Calculated properties

## Pb4SnSe5 (space group R-3m), (11-20) surface, 8.6 Å film
r2SCAN meta-GGA results
remark: doubtful: it includes the strain energy of another functional's geometry
γ_surf: 0.27 J/m²

## TaNb2WO8 (space group Cmm2), (010) surface, 3.5 Å film
SevenNet-0 (machine-learned potential) results
γ_surf: 1.18 J/m²

## CrSi (chromium monosilicide) (space group P213), (001) facet, slab thickness = 4.5 Å
DFT (PBE) results
remark: doubtful: it includes the strain energy of another functional's geometry
γ_surf: 1.97 J/m²

## Sn4P3 (tetratin triphosphide) (space group R-3m), (10-11) facet, slab thickness = 10.4 Å
DFT (PBE) results
γ_surf: 0.48 J/m²

## TlBS3 (space group P21/c), (010) surface, 5.9 Å film
PET-OMat-S (machine-learned potential) results
γ_surf: 0.02 J/m²

## Al2Ti(001) slab (space group Cmcm), slab thickness = 9.4 Å
r2SCAN meta-GGA results
remark: doubtful: it includes the strain energy of another functional's geometry
γ_surf: 1.83 J/m²

## rutile HfO2 (space group P42/mnm), (001) surface, 4.8 Å film
DFT (PBEsol) results
γ_surf: 2.45 J/m²

## ordered Zr0.5Ti0.5O2(100) slab (space group Pmma), slab thickness = 7.8 Å
r2SCAN meta-GGA results
γ_surf: 0.86 J/m²

## ordered Cs0.5K0.5Br(11-20) slab (space group P-3m1), slab thickness = 4.7 Å
DFT (PBEsol) results
γ_surf: 0.16 J/m²

## Fe2BaS3(110) slab (space group Cmcm), slab thickness = 13.6 Å
PET-OMat-S (machine-learned potential) results
γ_surf: 0.19 J/m²

## Au (space group Fm-3m), (110) surface, 8.7 Å film
DFT (PBEsol) results
γ_surf: 1.23 J/m²
observed: Au (Fm-3m): mean surface energy = 1.4 J/m² (solid-vapor)

## Ga2AlP2As (space group Cm), (010) surface, 7.8 Å film
DFT (PBEsol) results
γ_surf: 0.84 J/m²

## ordered Hf0.5Zr0.5O2(100) slab (space group P21), slab thickness = 15.1 Å
PET-OMAD-S (machine-learned potential) results
γ_surf: 1.86 J/m²

## Al2CoRu(110) slab (space group P4/mmm), slab thickness = 8.2 Å
LDA (VWN) results
remark: doubtful: it includes the strain energy of another functional's geometry
γ_surf: 2.61 J/m²

## theta-alumina(100) slab (space group C2/m), slab thickness = 11.6 Å
DFT (PBEsol) results
remark: doubtful: it includes the strain energy of another functional's geometry
γ_surf: 1.01 J/m²
observed: Al2O3 (phase not stated): mean surface energy = 0.905 J/m² (polycrystal)

## AuSb2 (gold diantimonide) (space group Pa-3), (001) facet, slab thickness = 10.0 Å
DFT (PBEsol) results
γ_surf: 0.45 J/m²